Relaxed structures from a DFT study of B on Be's site next to F on O's site in BeO (P63mc)

They can include metastable forms, forms that only their symmetry keeps from distorting, and reference structures, such as a clean host or a free molecule. Many lattices were held, and may come from another functional. Learned potentials proposed many of the starting structures, and made any amorphous part.

A supercell with the defect (1 B, 111 Be, 1 F and 111 O atoms), relaxed in r2SCAN:
224
Lattice="-1.3454 -11.6513 4.3706 -9.4176 -6.9908 -4.3706 9.4176 2.3303 -8.7411" pbc="T T T"
O -1.346 -5.427 -11.45
O 2.705 -3.1 -11.461
O -0.008 -7.741 -11.413
O 1.352 -5.422 -11.449
Be 0.001 -6.191 -10.906
Be 1.354 -3.871 -10.923
O -1.343 -13.187 -9.286
O -0.001 -10.87 -9.282
O -1.354 -8.547 -9.269
O 1.349 -8.542 -9.272
O -2.694 -6.217 -9.27
O 0 -6.206 -9.262
O 2.696 -6.203 -9.266
O 1.347 -3.878 -9.273
O 4.043 -3.875 -9.273
O 5.386 -1.55 -9.269
Be -1.342 -14.74 -8.742
Be 0.002 -12.421 -8.744
Be -1.354 -10.102 -8.745
Be 1.348 -10.099 -8.746
Be -2.703 -7.772 -8.74
Be -0.003 -7.771 -8.75
Be 2.696 -7.765 -8.744
Be -4.039 -5.442 -8.735
Be -1.352 -5.433 -8.741
Be 1.348 -5.43 -8.736
Be 4.04 -5.426 -8.737
Be 0 -3.108 -8.735
Be 2.692 -3.107 -8.734
Be 5.387 -3.098 -8.74
Be 4.039 -0.786 -8.741
Be 6.721 -0.759 -8.733
O -1.341 -14.751 -7.091
O -2.704 -12.433 -7.093
O 0 -12.43 -7.094
O 2.703 -12.434 -7.091
O -4.07 -10.111 -7.085
O -1.359 -10.111 -7.096
O 1.345 -10.108 -7.095
O 4.037 -10.1 -7.091
O -5.397 -7.774 -7.086
O -2.703 -7.776 -7.091
O -0.006 -7.786 -7.103
O 2.691 -7.774 -7.098
O 5.373 -7.742 -7.093
O -4.04 -5.44 -7.089
O -1.356 -5.439 -7.098
O 1.342 -5.443 -7.092
O 4.034 -5.43 -7.091
O 6.729 -5.425 -7.098
O -0.002 -3.113 -7.084
O 2.681 -3.117 -7.079
O 5.379 -3.11 -7.086
O 8.077 -3.099 -7.09
O 4.032 -0.796 -7.085
O 6.719 -0.777 -7.074
Be -2.685 -15.527 -6.553
Be -4.056 -13.208 -6.559
Be -1.35 -13.203 -6.557
Be 1.356 -13.202 -6.556
Be -2.716 -10.883 -6.562
Be -0.005 -10.882 -6.564
Be 2.701 -10.884 -6.561
Be -4.057 -8.555 -6.556
Be -1.363 -8.561 -6.58
Be 1.352 -8.558 -6.581
Be 4.042 -8.548 -6.562
Be -5.385 -6.213 -6.555
Be -2.697 -6.218 -6.558
Be -0.012 -6.224 -6.595
Be 2.694 -6.222 -6.566
Be 5.377 -6.199 -6.555
Be 6.725 -3.876 -6.555
Be -5.452 -10.889 -6.545
Be -1.348 -3.887 -6.547
Be 1.336 -3.898 -6.534
Be 4.026 -3.883 -6.543
Be 2.683 -1.571 -6.542
Be 5.378 -1.561 -6.548
Be 8.066 -1.545 -6.545
Be 6.733 0.769 -6.548
O -0.028 -6.263 -4.967
O -5.381 -15.539 -4.902
O -2.691 -15.531 -4.903
O -6.741 -13.191 -4.914
O -4.048 -13.206 -4.909
O -1.35 -13.206 -4.905
O 1.346 -13.207 -4.904
O -5.391 -10.868 -4.893
O -2.702 -10.882 -4.911
O -0.003 -10.883 -4.91
O 2.694 -10.883 -4.907
O 5.386 -10.861 -4.901
O -1.355 -8.565 -4.921
O 1.347 -8.562 -4.917
O 4.045 -8.553 -4.914
O -6.721 -8.511 -4.893
O -4.041 -8.544 -4.905
O 6.728 -8.518 -4.903
O -5.376 -6.2 -4.905
O -2.691 -6.221 -4.908
O 2.699 -6.243 -4.928
O 5.376 -6.207 -4.905
O -1.338 -3.895 -4.899
O 1.317 -3.927 -4.873
O 4.013 -3.89 -4.89
O 6.716 -3.881 -4.905
O 2.672 -1.569 -4.889
O 5.369 -1.56 -4.898
Be -0.006 -7.796 -4.507
Be -4.037 -14.758 -4.367
Be -6.722 -14.744 -4.373
Be -5.389 -12.42 -4.373
Be -2.702 -12.435 -4.376
Be 0 -12.438 -4.374
Be -4.044 -10.1 -4.374
Be -1.356 -10.123 -4.385
Be 1.35 -10.124 -4.383
Be 4.043 -10.104 -4.374
Be 6.722 -10.073 -4.362
Be -2.698 -7.772 -4.383
Be 2.706 -7.79 -4.382
Be 5.382 -7.761 -4.372
Be -8.068 -7.74 -4.36
Be -5.379 -7.749 -4.37
Be -1.329 -5.461 -4.39
Be 1.323 -5.531 -4.395
Be -4.025 -5.431 -4.367
Be 4.019 -5.444 -4.368
Be 6.721 -5.433 -4.373
Be -0.007 -3.068 -4.372
Be 5.358 -3.114 -4.362
Be 4.02 -0.79 -4.361
Be -6.705 -10.048 -4.33
Be -2.673 -3.113 -4.338
Be 2.645 -3.139 -4.322
F -0.021 -8.021 -2.802
O 1.27 -5.9 -2.841
O -0.04 -2.864 -2.772
O -8.066 -17.063 -2.728
O -4.037 -14.761 -2.718
O -6.724 -14.749 -2.729
O -8.069 -12.413 -2.716
O -5.383 -12.424 -2.719
O -2.702 -12.437 -2.728
O 0 -12.439 -2.725
O -6.707 -10.073 -2.682
O -4.037 -10.098 -2.72
O -1.361 -10.134 -2.728
O 1.356 -10.137 -2.726
O 4.047 -10.125 -2.718
O 2.734 -7.86 -2.729
O -5.372 -7.754 -2.717
O -2.68 -7.79 -2.728
O 5.386 -7.772 -2.72
O -1.276 -5.531 -2.748
O 3.995 -5.463 -2.72
O -3.998 -5.443 -2.717
O -2.665 -3.111 -2.707
O 2.609 -3.141 -2.68
O 1.353 -0.716 -2.716
Be -8.07 -15.514 -2.198
Be -5.379 -15.534 -2.18
Be -9.413 -13.19 -2.191
Be -6.725 -13.197 -2.184
Be -4.041 -13.211 -2.179
Be -1.351 -13.205 -2.193
Be -8.065 -10.855 -2.178
Be -5.378 -10.871 -2.175
Be -2.708 -10.897 -2.188
Be -0.002 -10.9 -2.188
Be 2.705 -10.908 -2.183
Be -1.433 -8.627 -2.173
Be 1.445 -8.63 -2.179
Be 4.07 -8.581 -2.183
Be -6.719 -8.525 -2.17
Be -4.046 -8.545 -2.187
Be 2.668 -6.302 -2.196
Be -5.361 -6.202 -2.184
Be -2.646 -6.23 -2.182
Be -3.992 -3.88 -2.185
Be 2.663 -1.564 -2.177
Be -0.02 -1.424 -2.18
B 0.147 -5.415 -2.054
Be -1.119 -3.903 -2.123
Be 1.062 -3.777 -2.015
O -1.349 -13.175 -0.562
O -1.337 -8.53 -0.566
O 1.346 -8.535 -0.571
O 0.018 -6.146 -0.614
O -9.412 -17.837 -0.532
O -8.07 -15.52 -0.545
O -5.374 -15.533 -0.533
O -6.723 -13.202 -0.536
O -4.03 -13.204 -0.531
O -5.373 -10.872 -0.528
O -2.69 -10.858 -0.541
O 0.001 -10.863 -0.542
O 2.686 -10.88 -0.533
O -4.03 -8.532 -0.538
O -2.672 -6.2 -0.536
O -1.351 -3.837 -0.474
O -0.004 -1.503 -0.516
O 1.366 -3.774 -0.4
Be 0.009 -7.731 -0.065
Be -8.065 -17.072 0
Be -6.717 -14.756 0.001
Be -5.374 -12.43 0.004
Be -2.694 -12.411 0.001
Be -0.005 -12.419 0.005
Be -4.035 -10.086 0.001
Be -1.341 -10.092 0
Be 1.345 -10.098 -0.001
Be -2.688 -7.75 -0.002
Be -1.345 -5.395 0.008
Be 1.362 -5.367 0.01
Be -0.01 -3.05 0.071
O -2.716 -12.354 1.65
O -1.342 -10.066 1.643
O 0.006 -7.738 1.605
Be -4.021 -13.214 2.183
Be -2.703 -10.832 2.186
Be 0.01 -10.837 2.187
Be -1.339 -8.519 2.171
